C₁₀H₁₀FeN₄O₁₀ [No. 2], at 3 GPa / LDA+U / mean electron effective mass: 2.09 electron masses
Y3BiO6 [R-3] / DFT (PBEsol) / calculated band gap: 2.78 eV
V6NiGa [Pm-3] / DFT (PBEsol) / formation energy: -0.18 eV per atom
PbMgSn₃Se₂Te₃ [No. 38], +1% biaxial strain in the (001) plane, other dimensions held / DFT (PBEsol) / mean in-plane stress, positive in tension: 1.307 GPa
SrCaSn4 [P2/m] / MACE-MPA-0 (machine-learned potential) / lowest optical phonon at the zone centre (negative if imaginary): 16.33 cm⁻¹
Nb₃Pt₂ intermetallic [No. 194], on the lattice of Mo3Pt2 / r2SCAN meta-GGA / density of states within about 0.2 eV of the Fermi level: 0.731 states/eV per atom
Mg2SnSiN4 [I-4] / PET-OMat-S (machine-learned potential) / energy relative to the I-42m order: -23.02 meV/atom
Cs₂NiTeO₆ [No. 164], at 8 GPa / r2SCAN meta-GGA / volume: 15.6 Å³ per atom
Zr3Pt4Sb4 [I-42m] / PET-OMat-S (machine-learned potential) / bulk modulus: 116 GPa
LiZnCl₃ (lithium zinc chloride) [No. 36] / r2SCAN+D3(BJ) / mean electron effective mass: 0.48 electron masses
Bi3NbO7 [C2221], +2.4% biaxial strain in the (010) plane / CHGNet 0.3.0+D3(BJ) (machine-learned potential) / volume: 15.2 Å³ per atom
VCd3 [Pm-3m], -1% uniaxial strain along [110] / r2SCAN meta-GGA (remark: not the ground state) / volume: 19.7 Å³ per atom
Ga₄Sb₃As₇ [No. 146] / MACE-MPA-0 (machine-learned potential) / volume: 27.4 Å³ per atom
S8O [Pca21], at 4 GPa / r2SCAN+D3(BJ) (remark: doubtful) / hole mass (harmonic mean over directions): 1.356 m_e
Zr₂GeAs₃ [No. 115] / DFT-LDA (remark: doubtful: it includes the strain energy of another functional's geometry) / formation energy: -0.89 eV per atom
TiRuNi₃Al₃ intermetallic [No. 38], +0.8% uniaxial strain along [100] / DFT (PBEsol) / volume: 12.5 Å³ per atom
Pb₂Si₇C [No. 160] / revTPSS / density of states within about 0.2 eV of the Fermi level: 0.137 states/eV per atom
3R-NbS₂, at 4 GPa / HSEsol / density of states within about 0.2 eV of the Fermi level: 0.648 states/eV per atom / mean Fermi velocity: 3.333 10⁵ m/s
MgHg₃S₂Se₂ [No. 160], +1% biaxial strain in the (0001) plane / DFT-LDA / volume: 25.8 Å³ per atom
Mg₂Pd₂TeSeO₁₂ [No. 5] / HSE03 / mean electron effective mass: 1.84 electron masses
BaSrZrS₄ (barium strontium zirconium sulfide) [No. 107] / SevenNet-l3i5 (machine-learned potential) / volume: 27.6 Å³ per atom
Mg2Zn3S4Se [I-4m2] / AM05 / formation energy: -0.93 eV per atom
Hf5MoCo4 [P4/mmm] / r2SCAN+rVV10 / density of states within about 0.2 eV of the Fermi level: 0.571 states/eV per atom / spin polarisation near the Fermi level: 31.53 % / largest spin moment on one atom: 1.410 μB
TlHBr₂ [No. 140] / PET-OMat-S (machine-learned potential) / lowest optical phonon at the zone centre (negative if imaginary): 22.35 cm⁻¹
C₇H₄NiO₂S₇ [No. 15], at 1 GPa / HSE06+D3(BJ) / calculated band gap: 0.82 eV
K₃Ag₂AuAs₂ (potassium silver gold arsenide) [No. 11] / PET-OMat-S (machine-learned potential) / volume: 29.0 Å³ per atom
In₂Al₂PAs₃ [No. 65], at 8 GPa / DFT (PBEsol) / volume: 18.5 Å³ per atom
Sc₃Ru₂Pt intermetallic [No. 123] / OFR2 (remark: doubtful: it includes the strain energy of another functional's geometry) / formation energy: -0.83 eV per atom
VFe₅ intermetallic [No. 65] / r2SCAN meta-GGA (remark: doubtful) / density of states within about 0.2 eV of the Fermi level: 0.434 states/eV per atom / spin polarisation near the Fermi level: -15.37 % / largest spin moment on one atom: 2.592 μB
MoTaSe₄ (molybdenum tantalum selenide) [No. 12] / r2SCAN+rVV10 / formation energy: -0.70 eV per atom
Pd₂AgSn intermetallic [No. 123] / MACE-MPA-0 (machine-learned potential) / lowest optical phonon at the zone centre (negative if imaginary): 82.58 cm⁻¹
LuCo₃CuC (lutetium cobalt copper carbide) [No. 191], -0.8% uniaxial strain along [0001] / r2SCAN meta-GGA / density of states within about 0.4 eV of the Fermi level: 0.824 states/eV per atom / energy relative to the unstrained cell: 0.813 meV/atom / uniaxial stress, positive in tension: -2.464 GPa